Calculated properties

compound & theory & remark & result \\
\hline
TiN(100) (Fm-3m) contact on LiO(10-10) (P63/mmc) & r2SCAN+rVV10 with HSE06 band edges & this method failed a lab check: a barrier's change between two metals on one substrate & barrier height ΦBn 2.34 eV; barrier height ΦBp 2.02 eV \\
Pt(100) (Fm-3m) contact on TbN(100) (Fm-3m) & r2SCAN+rVV10 with HSE06 band edges & this method failed a lab check: a barrier's change between two metals on one substrate; 4f levels left out & barrier height ΦBn 0.283 eV; barrier height ΦBp 0.446 eV \\
Fm-3m Au(111) on C2/c GdNbO4(22-1), fit 3 & r2SCAN+rVV10 with HSE06 band edges & this method failed a lab check: a barrier's change between two metals on one substrate; 4f levels left out & barrier height ΦBn 2.12 eV; barrier height ΦBp 3.07 eV \\
LaCd(110) (Pm-3m) contact on BaZrO3(100) (Pm-3m), coincidence cell 2 & r2SCAN+rVV10 with HSE06 band edges & this method failed a lab check: a barrier's change between two metals on one substrate & barrier height ΦBn 0.231 eV; barrier height ΦBp 4.45 eV \\
Ti(10-10) (P63/mmc) contact on BeO(11-20) (P63mc) & r2SCAN+rVV10 with HSE06 band edges & this method failed a lab check: a barrier's change between two metals on one substrate & barrier height ΦBn 4.32 eV; barrier height ΦBp 5.28 eV \\
Ag(001)–YF3(111) (β-YF3 type) interface & r2SCAN+rVV10 with HSE06 band edges & - & barrier height ΦBn 3.95 eV \\
Al(111) (Fm-3m) contact on CsAuCl3(112) (I4/mmm) & r2SCAN+rVV10 with HSE06 band edges & this method failed a lab check: a barrier's change between two metals on one substrate & barrier height ΦBn -0.000940 eV; barrier height ΦBp 0.840 eV \\
Ag2F(01-11) (P-3m1) contact on ZnIn2Te4(100) (I-4) & r2SCAN+rVV10 with HSE06 band edges & this method failed a lab check: a barrier's change between two metals on one substrate & barrier height ΦBn 1.26 eV; barrier height ΦBp 0.187 eV \\
CoSi2(110) (Fm-3m) contact on PrOBr(001) (P4/nmm) & r2SCAN+rVV10 with HSE06 band edges & this method failed a lab check: a barrier's change between two metals on one substrate; 4f levels left out & barrier height ΦBn 2.24 eV; barrier height ΦBp 3.14 eV \\
Ti(10-11)/single-layer ZrSe3 contact & r2SCAN+rVV10 with HSE06 band edges & the sheet didn't stay whole; this method failed a lab check: a barrier's change between two contacts, against spectra & barrier height ΦBn 0.109 eV; barrier height ΦBp 1.12 eV \\
Ta(110) (Im-3m) contact on ThS2(001) (Pnma) & r2SCAN+rVV10 with HSE06 band edges & this method failed a lab check: a barrier's change between two metals on one substrate & barrier height ΦBn -0.285 eV; barrier height ΦBp 1.93 eV \\
Al(111) (Fm-3m) contact on KAlF4(102) (P4/mbm), coincidence cell 3 & r2SCAN+rVV10 with HSE06 band edges & this method failed a lab check: a barrier's change between two metals on one substrate & barrier height ΦBn 2.44 eV; barrier height ΦBp 7.25 eV \\
Mg(0001) (P63/mmc) contact on BAs(110) (F-43m) & r2SCAN+rVV10 with HSE06 band edges & this method failed a lab check: a barrier's change between two metals on one substrate & barrier height ΦBn 1.27 eV; barrier height ΦBp 0.487 eV \\
CoSi(100) (P213) contact on RbLaS2(10-14) (R-3m) & r2SCAN+rVV10 with HSE06 band edges & this method failed a lab check: a barrier's change between two metals on one substrate & barrier height ΦBn 1.38 eV; barrier height ΦBp 2.05 eV \\
Tm on CdS(0001) & r2SCAN with HSE06 band edges & this method failed a lab check: a barrier's change between two contacts on one III–V crystal; this method failed a lab check: a barrier's change between two nitrides or other such compounds on Si or Ge; 4f levels left out & barrier height ΦBn 0.132 eV; barrier height ΦBp 2.03 eV \\
P6/mmm MgB2(0001) on I41/amd TiO2(112) & r2SCAN+rVV10 with HSE06 band edges & this method failed a lab check: a barrier's change between two metals on one substrate & barrier height ΦBn 0.220 eV; barrier height ΦBp 3.37 eV \\